{"formula": "quartz (O2Si)", "sg": "P3221", "case": "Zr–H defect pair (Zr_Si–H_i), charge +1, C1 symmetry, local vibrational mode: the only one, mainly a stretch of O-H", "xc": "PBEsol at r2SCAN's lattice", "remark": "rough, as the stretch pulls hard on its neighbours", "harmonic wavenumber [cm^-1]": 2870}
{"formula": "bare Si(100), with buckled dimers (p(2×2))", "case": "gain peak (mostly the N-C stretch of CH2 bonded to C and N) in the infrared difference spectrum (after less before, reacting groups only, field normal to the surface, 20 cm-1 line width) of the step Hf(NEtMe)4 → Hf(NEtMe)3* + NEtMe*, 1.2 nm² cell", "xc": "r2SCAN+rVV10", "remark": "the product may have lower forms", "harmonic wavenumber [cm^-1]": 1171}